We ran rev-vdW-DF2 on a 2D sheet of C12Ca (#191) (2 layers) and found that its density of states N(E) averaged over approximately E_F ± 0.2 eV is 0.193 states/eV per atom.